DFT results

Ag2HPS4 [P1], Si substituting for P, 1 in 4 / LDA (remark: doubtful: it includes the strain energy of another functional's geometry) / energy of substitution -0.66 eV
Al$_2$S$_3$ [R-3], germanium on the aluminum site ($\mathrm{Ge_{Al}}$) (site 2 of 3), 1 of 16 replaced / r2SCAN / energy of substitution 3.30 eV
Al$_7$Cu$_2$Hf$_3$ [C2/m], manganese on the copper site ($\mathrm{Mn_{Cu}}$), 1 of 6 replaced / PBEsol / energy of substitution 0.02 eV
SrZnO2 [P3121], P substituting for O, 1 in 18 / PBEsol (remark: doubtful: this method may have relaxed the cell to another structure than the given one) / energy of substitution 4.82 eV
RuPdCaGe$_2$ [I-4m2], platinum on the palladium site ($\mathrm{Pt_{Pd}}$), 1 of 5 replaced / mBEEF (remark: doubtful: it includes the strain energy of another functional's geometry) / energy of substitution -0.34 eV
PdPtTe$_2$Se$_2$ [Pc], iodine on the tellurium site ($\mathrm{I_{Te}}$) (next to 1 Pd, 2 Pt and 1 Se), 1 of 8 replaced / r2SCAN (remark: doubtful: it includes the strain energy of another functional's geometry) / energy of substitution 0.61 eV
rhombohedral BiBaO$_3$, lead on the bismuth site ($\mathrm{Pb_{Bi}}$) (site 1 of 2), 1 of 6 replaced / OFR2 (remark: doubtful: it includes the strain energy of another functional's geometry) / energy of substitution 0.40 eV
Na$_3$B$_{20}$ [P2/m], carbon on the boron site ($\mathrm{C_{B}}$) (site 2 of 6), 1 of 40 replaced / r2SCAN / energy of substitution -0.73 eV
Al$_8$Pt [I4/mmm], iridium on the platinum site ($\mathrm{Ir_{Pt}}$), 1 of 8 replaced / MACE-MPA-0 (machine-learned potential) / energy of substitution 0.05 eV
Zn$_2$TiHf [P4/mmm], scandium on the titanium site ($\mathrm{Sc_{Ti}}$), 1 of 8 replaced / r2SCAN / energy of substitution -0.15 eV
filled skutterudite Ru$_4$BaSb$_{12}$, cobalt on the ruthenium site ($\mathrm{Co_{Ru}}$), 1 of 8 replaced / PET-OMat-S (machine-learned potential) / energy of substitution 0.00 eV
zinc-blende BP [F-43m], Cr substituting for B, 1 in 27 / HSE06 (remark: doubtful: it includes the strain energy of another functional's geometry) / energy of substitution 4.26 eV
TaSe$_2$ [P-6m2], germanium on the selenium site ($\mathrm{Ge_{Se}}$) (site 1 of 4), 1 of 24 replaced / PET-MAD-S 1.6 (machine-learned potential) (remark: doubtful: it includes the strain energy of another functional's geometry) / energy of substitution 2.74 eV
MoW$_5$N$_6$ [P3m1], niobium on the tungsten site ($\mathrm{Nb_{W}}$) (site 5 of 5), 1 of 20 replaced / LDA (remark: doubtful: it includes the strain energy of another functional's geometry) / energy of substitution -0.94 eV
BaTeS$_3$ [Pnma], strontium on the barium site ($\mathrm{Sr_{Ba}}$), 1 of 8 replaced / MACE-MPA-0 (machine-learned potential) / energy of substitution 0.39 eV
CuCo$_7$Ta$_3$Ti [P3m1], nickel on the cobalt site ($\mathrm{Ni_{Co}}$) (next to 6 Co), 1 of 21 replaced / r2SCAN (remark: doubtful) / energy of substitution -0.22 eV
SnCa$_2$O$_4$ [Pbam], lead on the calcium site ($\mathrm{Pb_{Ca}}$), 1 of 8 replaced / r2SCAN / energy of substitution 4.89 eV
monoclinic Sr$_2$SiO$_4$, ruthenium on the silicon site ($\mathrm{Ru_{Si}}$), 1 of 4 replaced / MACE-MPA-0+D3(BJ) (machine-learned potential) / energy of substitution 8.32 eV
WNaCs$_2$F$_6$ [Fm-3m], barium on the cesium site ($\mathrm{Ba_{Cs}}$), 1 of 6 replaced / SOGGA (remark: doubtful: it includes the strain energy of another functional's geometry) / energy of substitution -0.39 eV
Y$_4$Sb$_3$Bi [Pm-3m], tellurium on the bismuth site ($\mathrm{Te_{Bi}}$), 1 of 4 replaced / rev-vdW-DF2 (remark: doubtful: it includes the strain energy of another functional's geometry) / energy of substitution -1.24 eV
MnN [I4/mmm], gold on the manganese site ($\mathrm{Au_{Mn}}$), 1 of 16 replaced / MACE-MPA-0 (machine-learned potential) / energy of substitution 4.47 eV
BaSrAg2Te2F2 [P4mm], Ca substituting for Sr, 1 in 4 / PET-OMat-S (machine-learned potential) / energy of substitution 0.41 eV
Ca2Pt3AuGe4 [C222], As substituting for Ge (site 1 of 3), 1 in 12 / PBEsol / energy of substitution 0.20 eV
Nb$_4$BaO$_6$ [P4/mmm], boron on the oxygen site ($\mathrm{B_{O}}$) (6-fold site), 1 of 24 replaced / r2SCAN / energy of substitution 7.06 eV
TaP [I4$_1$md], tellurium on the phosphorus site ($\mathrm{Te_{P}}$), 1 of 18 replaced / MS1 (remark: doubtful: it includes the strain energy of another functional's geometry) / energy of substitution 2.51 eV
PdTe$_4$ [Pmna], selenium on the tellurium site ($\mathrm{Se_{Te}}$) (4-fold site), 1 of 32 replaced / HSE06+D3(BJ) (remark: doubtful: it includes the strain energy of another functional's geometry) / energy of substitution 0.20 eV
MoP [P3m1], calcium on the molybdenum site ($\mathrm{Ca_{Mo}}$), 1 of 18 replaced / PBEsol / energy of substitution 1.68 eV
Zn$_3$La$_2$Mg$_3$ [R3m], aluminum on the zinc site ($\mathrm{Al_{Zn}}$) (site 1 of 3), 1 of 12 replaced / PBEsol / energy of substitution 0.16 eV
MoWTa$_2$Se$_8$ [P-6m2], antimony on the selenium site ($\mathrm{Sb_{Se}}$) (site 2 of 4), 1 of 32 replaced / r2SCAN (remark: doubtful: it includes the strain energy of another functional's geometry) / energy of substitution 2.24 eV
AlZr$_6$Mg [P4/mmm], indium on the magnesium site ($\mathrm{In_{Mg}}$), 1 of 4 replaced / AM05 (remark: doubtful: it includes the strain energy of another functional's geometry) / energy of substitution -1.32 eV
chalcopyrite AgInS2 [I-42d], Ta substituting for In, 1 in 8 / PET-OMat-S (machine-learned potential) / energy of substitution 0.57 eV
Y$_3$Ge$_5$ [P-62c], calcium on the yttrium site ($\mathrm{Ca_{Y}}$), 1 of 12 replaced / PET-OMat-S (machine-learned potential) / energy of substitution 0.68 eV